DFT results

Ba₂CuF₆ (space group I4/mmm, #139) by PBEsol → magnetic moment 0.0 μB/atom
Cr₂NbWN₄ (space group P3m1, #156) by PET-OMat-S (machine-learned potential) → elastic constant C44 19.90 GPa, Poisson's ratio (Hill average) 0.426, longitudinal speed of sound in a polycrystal 5.896 km/s, transverse speed of sound in a polycrystal 2.111 km/s, elastic Debye temperature 315.8 K
triclinic cupric tungstate, [001] axis strained uniaxially by +2% by vdW-DF-C09 → density of states within about 0.4 eV of the Fermi level 0.381 states/eV per atom
tungsten dinitride (space group R-3m, #166) by HSE03 → computed band gap 0.0 eV
MgSnSSe (space group P6₃mc, #186) by rev-vdW-DF2 → volume 27 Å³/atom
zirconium nickel stannide (space group Cmcm, #63) by r²SCAN+D3(BJ) → density of states within about 0.2 eV of the Fermi level 0.716 states/eV per atom
CoNiSi₂ (space group Pmc2₁, #26), (001) biaxial strain, ε_∥ = +1%, ε_⊥ = 0 by r2SCAN → density of states within about 0.2 eV of the Fermi level 0.317 states/eV per atom, energy relative to the unstrained cell 2.868 meV/atom, mean in-plane stress, positive in tension 3.937 GPa
CoZn₆Pd (space group P4/mmm, #123), at p = 15 GPa by PBEsol → volume 12 Å³/atom
TiTa (space group Pmmn, #59) by HSE06 → volume 18 Å³/atom
Ag₃In (space group I4/mmm, #139), [001] axis strained uniaxially by +0.8% by r2SCAN → density of states within about 0.2 eV of the Fermi level 0.284 states/eV per atom, mean Fermi velocity 13.12 10⁵ m/s, energy relative to the unstrained cell 0.168 meV/atom, uniaxial stress, positive in tension 0.229 GPa
Mn₄TaNbO₉ (space group P3c1, #158) by PET-OMat-S (machine-learned potential) → bulk modulus 139 GPa
FeCo3Pd3 (space group Imm2), at 8 GPa by MACE-MPA-0 (machine-learned potential) → volume 13 Å³/atom
Hf₂Ti₂Al₃ (space group P6/mmm, #191), [1-100] axis strained uniaxially by -1.5% by r2SCAN → density of states within about 0.2 eV of the Fermi level 0.449 states/eV per atom, energy relative to the unstrained cell 3.220 meV/atom, uniaxial stress, positive in tension -3.683 GPa
CaGe2 (space group P42/mnm) by HSE06 → density of states within about 0.2 eV of the Fermi level 0.209 states/eV per atom
SrAu2O2 (space group I41/amd) by r2SCAN → volume 18 Å³/atom
Mg6MnO8 (space group Fm-3m) by BEEF-vdW → volume 10 Å³/atom